DFT results

Calculations on an O atom (bonded to 1 In and 2 Ga; 3.79 Å from the defect) at an O vacancy holding two H (charge +2; as one H on metal and a hydroxyl; the missing O was bonded to 1 Ga and 2 Zn; nearest metals Ga at 2.1 Å, Zn at 2.2 Å, Zn at 2.5 Å, Zn at 3.3 Å and Ga at 3.9 Å) in amorphous InGaZnO4 of low density (5.53 g/cm³) with LAK on r2SCAN geometries (remark: such values missed their lab check; a learned potential made the glass) yield a nuclear quadrupole coupling constant C_Q of ¹⁷O of 5.87 MHz. Calculations on the reaction [C2H3O2]* + Hf(OtBu)4 → OtBu* + [C2H3O2]Hf(OtBu)3 (Hf(OtBu)4 = tetrakis(tert-butoxo)hafnium) at a full inhibitor layer of acetic acid (bound by AcOH + NH2* → C2H3O2* + NH3; 4.3 per nm²), less one molecule per cell, on a-Si$_{3}$N$_{4}$ with 4.3 NH$_{2}$/nm² and 4.3 NH/nm² (in-plane cell area 1.16 nm²) with r2SCAN+rVV10 (remark: an unconfirmed saddle; one patch of a glass that a learned potential made; the slab has a lower form) yield a smaller reactive Hf-O separation at the transition state of 2.20 Å, a longer active Hf-O distance in the transition state of 3.06 Å, a smaller reactive O-Si separation at the transition state of 1.83 Å and a longer active O-Si distance in the transition state of 2.46 Å. With harmonic transition-state theory on rev-vdW-DF2, we obtain for the dissociation of adsorbed Al(CH$_{3}$)Cl$_{2}$ into adsorbed Al(CH$_{3}$)Cl and Cl on Co(0001) (remark: this method missed its lab check on barriers; an earlier saddle may be higher; a reactant or product has no intact minimum; further bonds break past the saddle) a base-10 logarithm of the per-site reverse rate constant in s⁻¹ at 300 °C and unit coverages of 11.9. With ωB97M-V//ωB97X-D3(BJ), we obtain for the gas-phase dissociative electron attachment e⁻ + MoOS → MoO⁻ + S (remark: not checked against measurements; a ground state's spin is unsure) a thermodynamic energy threshold E$_{thr}$ at 0 K of 3.46 eV. Calculations on polar orthorhombic (Pca2_1) ZrO$_{2}$, Ge on 6.25% of cation sites, uncompensated O vacancies on 3.12% of O sites (stress-free, Zr$_{30}$Ge$_{2}$O$_{62}$ SQS supercell, one configuration) with HSE (remark: not checked against measurements) yield a mean static dielectric constant at fixed strain of 25.1, an average ion-clamped dielectric constant ε$_{∞}$ of 4.70, a static dielectric constant along the long a axis at fixed strain of 22.3, a static dielectric tensor component ε$_{22}$ at constant strain of 25.7 and a static dielectric tensor component ε$_{33}$ at fixed strain, with 3 along the polar axis c of 27.2. With ωB97M-V//ωB97X-D3(BJ), we obtain for the gas-phase dissociation SiEt3⁻ → SiEt2 + C2H5⁻ (remark: not checked against measurements) a reaction energy for dissociation at 0 K of 3.70 eV. With HSE, we obtain for O interstitial in amorphous In-Zn-O (In:Zn = 1:3) (at a site where it rests at charge 0 as a peroxide ion, with O bonded to Zn at 1.94 Å, In at 2.17 Å, and O bonded to Zn at 1.98 Å, In at 2.24 Å, In at 2.63 Å) (remark: a learned potential made the glass; not checked against measurements, and a related check on crystals missed; a single hole may be bound too weakly; one site in one model; includes a lasting rearrangement of the glass) a correlation energy U of -0.86 eV. Calculations on gaseous Se(SiH3) (name: (silyl)selenium) with ωB97M-V//ωB97X-D3(BJ) yield a Se(4p) character of the attached electron's orbital at the anion's equilibrium geometry of 90 %, a H(1s) character of the attached electron's orbital at the anion's equilibrium geometry of 7 % and a √⟨r²⟩ of the excess-electron orbital at the anion's equilibrium structure of 1.6 Å. With r2SCAN with HSE06 band edges, we obtain for Si on S's site in zinc-blende CdS [F-43m] (in the growth that favours it most, with chemical potentials relative to the elements of 0 eV for Si and -1.61 eV for S) (remark: not checked against measurements) a formation energy with the Fermi level at midgap of 2.58 eV. With LAK + Boltzmann transport with a constant relaxation time, we obtain for Ga$_{2}$Au$_{3}$Rb [Pnma] (r2SCAN-relaxed structure, b < c < a) (remark: the same calculation in r2SCAN missed its lab check on Hall coefficients for a constant mean free path; so anisotropic that a polycrystal's value can lie far from the mean) a normal Hall coefficient at 295 K (low field along a, negative for n-type conduction) of -10.9 ×10⁻¹⁰ m³/C, a weak-field ordinary Hall coefficient at 295 K with the magnetic field along the b axis of 19.5 ×10⁻¹⁰ m³/C, an ordinary weak-field Hall coefficient at 295 K with the field along the c axis (negative for electron-like carriers) of 7.46 ×10⁻¹⁰ m³/C and an orientationally averaged weak-field ordinary Hall coefficient at 295 K of 5.37 ×10⁻¹⁰ m³/C. Calculations on a shorted capacitor of wurtzite Al0.67Sc0.33N (0001) between Al(111) electrodes (8 cation planes thick, ordered alloy with zigzag chains of the rarer cation, fcc Al strained to fit the film, abrupt single-domain model, with 1/3 H added for each outermost cation at its top interface, polarized away from the top interface) with LDA on r2SCAN+rVV10 geometries (remark: the same calculation in HSE06 missed its lab check; an electrode reconstructed) yield an n-type Schottky barrier with polarisation pointing away from the interface of 0.74 eV, a Schottky barrier for electrons Φ$_{Bn}$ (P toward the contact) of 0.85 eV, a Schottky barrier for holes Φ$_{Bp}$ (P away from the contact) of 2.09 eV and a depth of the valence-band maximum below the electrode Fermi level (P toward the interface) of 1.97 eV. With r2SCAN+rVV10, we obtain for the band of the antisymmetric deformation of CH3 bonded to C (mixed with the scissor of CH2 bonded to C and N; antisymmetric deformation of CH3 bonded to N; 8 modes per cell) at the reacting site after the step O-H* + Hf(NEtMe)4 → O-Hf(NEtMe)3* + HNEtMe on hydroxylated α-cristobalite SiO$_{2}$(101) (single silanols, 4.9 OH/nm²) (1.6 nm² per periodic cell) (remark: not checked against measurements; the product may have lower forms) an infrared intensity per cell for polarization perpendicular to the surface of 5.5 km/mol. With r²SCAN, we obtain for Cl-doped Σ9 (221)[1$\bar{1}$0] symmetric tilt grain boundary of fcc Cu (area per solute atom of 0.77 nm²) (remark: only its sign was checked against measurements) a solute-induced change in the work of separation per solute atom in the Rice-Wang model, solute staying where cleavage leaves it (negative = embrittling) of -2.88 eV and a change in ideal work of separation per area, solute remaining where cleavage leaves it of -0.60 J/m^2. Calculations on W at the Σ5 (310)[001] symmetric tilt grain boundary in fcc Rh (substituting for Rh, 1.09 solute atoms per nm²) with r2SCAN + Landauer transport (remark: this method missed its lab check on pure metals' clean boundaries; may not be converged) yield a Δγ$_{GB}$ (specific resistance change from the clean GB) of 0.030 fΩ m², a Sharvin-corrected specific resistance of 0.555 fΩ m², an average electron reflection coefficient of 56.7 % and an area-normalized Landauer conductance of 1.023 ×10¹⁵ S/m². With transition-state theory on ωB97M(2)//PBE0-D3(BJ), we obtain for the gas-phase reaction TeH(NiPr2) → TeH(NHiPr) + propene (remark: not checked against measurements) a log10[k∞(200 °C)/s⁻¹] of -16.5, a log10[k∞(300 °C)/s⁻¹] of -11.2 and a log10[k∞(400 °C)/s⁻¹] of -7.5. With r2SCAN on HSE06 geometries, we obtain for the indium–vacancy pair (In$_{Si}$–V$_{Si}$) in elemental silicon (Si) (charge 0, spin 1/2, about C2h symmetry, nucleus: Si with 4 Si at 2.36 to 2.38 Å, 3.93 Å from the atom with the most spin, mean of 2 alike) (remark: sensitive to the k-mesh) a N↑ − N↓ in the atom's Voronoi cell of 0.014 electrons. Calculations on the gas-phase reaction GeEt2 → GeEt + Et with a collision-limit estimate on CCSD(T)//PBE0-D3(BJ) (remark: not checked against measurements) yield a log10 of an upper bound on the high-pressure rate constant in s⁻¹ at 200 °C of -8.5, a log10 of an upper bound on the high-pressure rate constant in s⁻¹ at 300 °C of -3.6 and a log10 of an upper bound on the high-pressure rate constant in s⁻¹ at 400 °C of -0.1. With CCSD(T)//ωB97X-D3(BJ), we obtain for the gas-phase dissociative ionization e⁻ + ZnCl2(CO) → ZnCl(CO) + Cl⁺ + 2 e⁻ (remark: not checked against measurements; a ligand is only loosely held, with no true bond) a thermodynamic energy threshold E$_{thr}$ at 0 K of 17.47 eV. Calculations on an O atom (bonded to 3 Ga; to 2 Ga and 1 Zn without the defect; 2.80 Å from the defect) at interstitial H (charge -1; as H on metal; nearest metals Zn at 1.5 Å, Ga at 2.1 Å, In at 3.3 Å, Zn at 3.4 Å and Ga at 3.5 Å) in In-Ga-Zn oxide (amorphous, 1:2:1 metal atomic ratio) with r²SCAN (remark: such values missed their lab check; a learned potential made the glass; usually not the lowest form at this charge; includes a lasting rearrangement of the glass) yield a nuclear quadrupole coupling constant C_Q of ¹⁷O of 5.11 MHz and a quadrupolar asymmetry parameter η$_{Q}$ of 0.88. With PBEsol on rescaled r2SCAN geometries (VASP), we obtain for Bi on Ge's site at the extrinsic stacking fault on (111) in Ge [Fd-3m] (charge 0, with its carrier, as in a heavily doped crystal) (remark: not checked against measurements) an E$_{seg}$ at the site nearest the fault plane, negative for binding of -0.001 eV and an E$_{seg}$ at the most stable site near the fault, negative for binding of -0.067 eV. Calculations on gaseous P(vinyl) (name: vinylphosphorus) with binary-encounter-Bethe (BEB) theory on Hartree-Fock orbitals with an ωB97M-V threshold (remark: not checked against measurements) yield a total cross section for ionization by electron impact at 70 eV of 8.50 Å², a total cross section for ionization by electron impact at 100 eV of 8.04 Å², a total cross section for ionization by electron impact at 200 eV of 6.13 Å², a total cross section for ionization by electron impact at 500 eV of 3.48 Å² and a total cross section for ionization by electron impact at 1000 eV of 2.08 Å². Calculations on TiO$_{2}$:Al,Cl (rutile, 1 Al_Ti + 1 Cl_O in 16 f.u.) (most stable ordering identified (Cm), optimized at zero stress, undistorted rutile axes labeled so that a ≤ b) with DFT-LDA (remark: the same calculation in PBEsol on the r2SCAN+rVV10 structure missed its lab check; the rutile cell can't hold a distortion that may lower it) yield a high-frequency dielectric constant along a of 6.85, an ε^∞_bb of 6.85 and a high-frequency dielectric constant along c of 8.28. With GGA-PBEsol, we obtain for Mg on Al's site in CuAl [C2/m] (the 4i Al site whose nearest neighbor is Cu at 2.43 Å, cell with β = 125°) (remark: not checked against measurements) a formation energy relative to the most stable Mg site in the extreme Cu-rich limit, where a native defect has zero formation energy of 0.00 eV, a formation energy relative to the most stable Mg site in the extreme Al-rich limit, where a native defect has zero formation energy of 0.00 eV and a ΔE$_{f}$ relative to the most stable Mg site (midpoint chemical potentials) of 0.00 eV. With PBE0-D3(BJ)//ωB97X-D3(BJ), we obtain for the electron-impact fragmentation of SiH$_{3}$SiH gas into the positive ion SiH⁺ and the negative ion SiH$_{3}$⁻ (remark: not checked against measurements) a thermodynamic energy threshold E$_{thr}$ at 0 K of 9.35 eV. With detailed balance with unit sticking on RPBE//rev-vdW-DF2, we obtain for CH$_{3}$NH$_{2}$ on Si-terminated RhSi(011) (MnP prototype, axes b < a < c) (remark: the same calculation in rev-vdW-DF2 missed its lab check on binding energies) a base-10 logarithm of the desorption rate constant in s⁻¹ at 200 °C of 8.9, a base-10 logarithm of the desorption rate constant in s⁻¹ at 300 °C of 10.2 and a base-10 logarithm of the desorption rate constant in s⁻¹ at 400 °C of 11.1. With HSE, we obtain for carbon on the oxygen site in zinc(II) oxide (ZnO) a nearest-neighbour C–O distance, charge state +4 of 1.14 Å, a Δr(C) from the lattice site, q = +4 of 1.91 Å, a nearest-neighbour C–O distance, charge state +3 of 1.21 Å, a Δr(C) from the lattice site, q = +3 of 1.38 Å, a nearest-neighbour C–Zn distance, charge state 0 of 1.99 Å and a Δr(C) from the lattice site, q = 0 of 0.04 Å. With r2SCAN+rVV10//rev-vdW-DF2, we obtain for W(CH$_{2}$)(CH$_{3}$) on the (110) surface of tungsten (remark: the same calculation in rev-vdW-DF2 missed its lab check) a formation energy referenced to solid W and gas-phase CH$_{4}$ and H$_{2}$ of 1.30 eV. Calculations on the surface reaction Ru(CH3C(CH2)CH3)Cl3(ads) → RuCl3(ads) + CH3C(CH2)CH3(ads) on Al-terminated RuAl(100) with optB88-vdW//rev-vdW-DF2 (remark: the same calculation in rev-vdW-DF2 missed its lab check; only an estimate, as no saddle converged) yield an E$_{a}$ from the adsorbed reactant of 1.12 eV. With r2SCAN-D4//PBE0-D3(BJ), we obtain for the gas-phase reaction Nb(NtBu)(NEt2)3 + H2 → Nb(NtBu)H(NEt2)2 + HNEt2 (remark: not checked against measurements) a ΔH$_{rxn}$ at 298 K of 78.3 kJ mol⁻¹. Calculations on S on C's site at the stacking fault (4,1) on (0001) in SiC [P63mc] (4H polytype, Zhdanov numbers counted towards the Si face, charge 0) with r2SCAN (VASP) (remark: the charge may not stay on the guest) yield a relaxation volume far from the fault of 11.2 Å^3. Calculations on the aqueous oxidation of the In-As bond of In(OH)2(H2O)-AsH2 (a cluster model of InAs) by Br2 (3 further explicit waters, etchant at 1 mol/L, multistep oxidation) with LC-ωPBE-D3(BJ)/SMD//B3LYP-D4 (remark: this method missed its lab check; another path, with a much lower barrier, may be taken instead; rough, as its top isn't a saddle; the metal has fewer neighbors than in many solids, so may react far more easily than its film; the metal may hold too few waters; ωB97M-V's barriers on metals are below measured ones) yield a Gibbs free energy of activation ΔG‡ at 25 °C for the greatest climb from the reactants or any previously reached minimum of 13.0 kJ mol⁻¹ and a log10 of the pseudo-first-order Eyring rate constant per bond in s⁻¹ at 25 °C and 1 mol/L etchant of 10.5. Calculations on aqueous Si-Si bond breaking by H2O with the aid of 1,2-diaminoethane for silicon modeled as a SiH(SiH$_{3}$)$_{2}$-SiH$_{3}$ cluster (plus 3 explicit H2O, etchant conc. 1 M, proceeding associatively) with ωB97M-V/C-PCM//B3LYP-D4 (remark: this method missed its lab check; the change with temperature is unreliable) yield a log10 of the pseudo-first-order Eyring rate constant per bond in s⁻¹ at 80 °C and 1 mol/L etchant of -0.8.